DFT results

compound, symmetry, method, remark, theoretical band-gap energy [eV]
RbLiSm2S4, Cmcm, DFT-HSE06, 4f levels left out, 2.67
PdPt6Cu, Fm-3m, DFT-r2SCAN, -, 0.00
Rb2SmErS4, P2/m, DFT-HSE06, 4f levels left out, 3.15
Sr3CaBi2, Ibam, DFT-HSE06, -, 0.24